We ran PBE+D3(BJ) on GeSSe (#11) and found that its energy of formation is -0.2 eV per atom.

We ran PBE+D3(BJ) on InB₆As₇ (#42) and found that its density of states within about 0.4 eV of the Fermi level is 0.091 states/eV per atom.

We ran DFT (PBE) on MoWO₆ (#123) (remark: doubtful) and found that its density of states within about 0.2 eV of the Fermi level is 0.074 states/eV per atom.

We ran DFT (PBE) on LaLuO₃ (lanthanum lutetium oxide) (#194) and found that its elastic Debye temperature is 372.5 K.

We ran DFT (PBE) on LiNa₄F₅ (#139) and found that its bulk modulus is 47 GPa.

When a sheet of ZrSn3S8 (+0.75% uniaxial strain in its plane, at right angles to a shortest lattice vector) is calculated with DFT (LDA), the electron affinity is 6.2 eV.

We ran DFT (r2SCAN) on MgAlCH (P4/mmm) (+0.75% uniaxial strain along [110]) and found that its density of states within about 0.2 eV of the Fermi level is 0.066 states/eV per atom, its energy relative to the unstrained cell is 0.238 meV/atom and its uniaxial stress, positive in tension is 1.082 GPa.

We ran DFT (r2SCAN) on AlCo₂Ti (#123) and found that its volume is 12 Å³ per atom.

We ran PBE0@PBE on Li₂NaF₃ (#71) (4.5 GPa) and found that its calculated smallest direct gap is 11.01 eV.

When NbHf₃O₈ (#38) (+2.25% biaxial strain parallel to (001), zero out-of-plane strain) is calculated with DFT (r2SCAN) (remark: doubtful), the density of states within about 0.4 eV of the Fermi level is 0.293 states/eV per atom.

When CuAuTa₂ (#47) is calculated with DFT (PBE), the density is 15.69 g/cm³, the mean distance to the nearest neighbour is 2.789 Å, the lattice constant a is 2.861 Å, the lattice constant b is 4.053 Å, the lattice constant c is 5.681 Å and the mean distance from the Cu site to its 12 nearest neighbours is 2.839 Å.

When ZnPtIn (#74) (under uniaxial strain of +2.4% in the [001] direction) is calculated with PET-OMat-S (machine-learned potential), the volume is 18 Å³ per atom.